Computed values

Within DFT-r2SCAN, CGe in R3̄m (biaxially strained by -1.5% in the (0001) plane, cell otherwise fixed) is found to have a strain energy Es of 8.615 meV/atom and a mean in-plane normal stress in the tension-positive convention of -7.542 GPa.
Sr4SbPBr2 in I-4m2 was studied in DFT-r2SCAN, where its hole conductivity effective mass (directional harmonic mean) equals 0.633 m0, its ω_max(Γ) of the simulation cell equals 254.6 cm-1 and its Sr₂SbBr–Sr₂PBr mixing energy (I41/amd endmembers as reference) equals 12.91 meV/atom.
Within r²SCAN+D3(BJ), Hg2AsI2 in P-1 (at 4 GPa) is found to have a calculated VBM–CBM gap of 1.10 eV.
In₂N₃Sc in P3m1 (-2% (0001) biaxial strain) was studied in DFT-HSE06, where its calculated VBM–CBM gap equals 1.67 eV.
HfO₂ in Pnma was studied in HSE06+BSE, where its refractive index n at 589 nm with electron-hole interaction equals 2.185. Measurements on HfO2 (phase not stated) find a refractive index of 1.95 (infrared).
Within DFT-HSE06, Mo₂P₃ in P6̄m2 (+2.25% (0001) biaxial strain) (remark: without LO-TO splitting) is found to have a highest optical phonon frequency at Γ of 583 cm-1.
SSe₂Sn₃Te₃ in P3m1 was studied in mBEEF (remark: doubtful: it includes the strain energy of another functional's geometry), where its formation energy equals -0.07 eV/atom.
Within PET-OMAD-S (machine-learned potential), YPtAl in P-62m is found to have an elastic stiffness coefficient c44 of 50.86 GPa, a polycrystalline Poisson's ratio ν (Hill average) of 0.359, an aggregate compressional wave velocity VP of 4.183 km s⁻¹, an aggregate shear-wave velocity VS of 1.964 km s⁻¹ and a Debye temperature from elastic constants of 245.7 K.
Within DFT-PBEsol, ordered Zn₁.₅Cd₀.₅OS in C2 is found to have a formation energy of -1.02 eV/atom.
Within HSEsol, Ni₂P₂Zr in I4/mmm is found to have a volume per atom of 12.5 Å³ per atom.
Within SOGGA, IrNb₂Ni₂Ta in I4/mmm is found to have a calculated VBM–CBM gap of 0.00 eV.
Within DFT-PBEsol, Ir₂PdZn₃ in Cmmm is found to have a volume per atom of 13.4 Å³ per atom.
Within M11, IrPTe in P2₁3 is found to have a calculated VBM–CBM gap of 6.11 eV.
2-MnP₄ (+2% (010) biaxial strain) was studied in MACE-MPA-0+D3(BJ) (machine-learned potential), where its strain energy Es equals 13.29 meV/atom and its mean in-plane normal stress in the tension-positive convention equals 7.431 GPa.
ordered MgS₀.₈Te₀.₂ in I4̄m2 (-1% (001) biaxial strain) was studied in SG4 (remark: without LO-TO splitting), where its highest optical phonon frequency at Γ equals 387 cm-1.
Al₅N₂P₃ in Imm2 was studied in DFT-r2SCAN, where its formation energy equals -0.88 eV/atom.
Within HISS, ordered Al₀.₅In₀.₅SiS₃ in Cm (-1.2% uniaxial deformation along [100]) is found to have a calculated direct gap Eg,dir of 2.865 eV.
Ta8AlGaGe2 in P422 (+1.2% biaxial strain in the (001) plane) was studied in PET-OMAD-S (machine-learned potential) (remark: without LO-TO splitting), where its highest optical phonon frequency at Γ equals 417 cm-1.
Within DFT-r2SCAN, HgMg3S2Se2 in Pmm2 (remark: doubtful) is found to have a hole conductivity effective mass (directional harmonic mean) of 0.608 m0.
Within DFT-HSE06, SrS3 in Aea2 (on the lattice of BaS3) is found to have a calculated direct gap Eg,dir of 2.299 eV.
Co₄Pt in Immm was studied in DFT-r2SCAN, where its volume per atom equals 11.9 Å³ per atom.
Within SevenNet-l3i5 (machine-learned potential), CsF₃V in Pm3̄m is found to have a volume per atom of 16.4 Å³ per atom.
AgPd in Fddd was studied in DFT-r2SCAN, where its volume per atom equals 16.0 Å³ per atom.
Within MACE-MPA-0 (machine-learned potential), NNb₂Ta in C2/m is found to have a volume per atom of 14.8 Å³ per atom.